First-principles data

* Ba₃ScRuAsO₄ (space group P4/nmm), element: H: r²SCAN+rVV10 mean binding energy of H in the voids 0.22 eV, swelling on filling with H 6.6 %, H atoms taken up per formula unit 2
* Cu3N (space group Pm-3m), element: H: HSE06 mean binding energy of H in the voids -0.41 eV, swelling on filling with H 5.9 %, calculated band gap once filled with H 0.41 eV